amorphous Al2O3 film surface with an areal OH density of 7.2/nm², reaction Ru(cymene)(chd) → Ru(cymene)* + chd (Ru(cymene)(chd) = (1,3-cyclohexadiene)(p-cymene)ruthenium), A = 1.11 nm² per cell by optB88-vdW//r²SCAN+rVV10 (remark: not checked against measurements; one patch of a glass that a learned potential made; the adsorbed product is no minimum; the slab has a lower form) => energy of the adsorbed products relative to the separated reactants 1.17 eV
Langmuir–Hinshelwood step cyclo[CCHCHCHCH](a) + O(a) → cyclo[CCCHCHCH](a) + OH(a) over Ru(10-11) by optB88-vdW//rev-vdW-DF2 (remark: not checked against measurements) => reaction energy with each species adsorbed separately 0.48 eV
Cu2O(100) with 5.6 bridging OH per nm² (a model of copper's native oxide), reaction C2H5O* + H2 → EtOH + H* at a full inhibitor layer of ethanol (bound by EtOH + OH* → C2H5O* + H2O; 5.6 per nm²), 1.43 nm² cell by HSE06-D3(BJ)//r²SCAN+rVV10 (remark: r2SCAN+rVV10 missed its lab check on layers' densities and losses; the gaseous product is hardly bound there) => energy of the adsorbed products relative to the separated reactants 0.63 eV
clean Si0.75Ge0.25(001)-(2×1) surface of a layer commensurate with the silicon lattice (−1.0% in-plane strain), reaction BH3(g) → BH2* + H* (dissociative adsorption; BH2 goes to the Ge atom and H to the Si atom) at the two atoms of one dimer (bare Si and bare Ge), A = 2.36 nm² per surface cell by r²SCAN+rVV10 (remark: not checked against measurements; one random arrangement of the alloy; other bonds change too) => energy of reaction, from isolated reactants to product -1.83 eV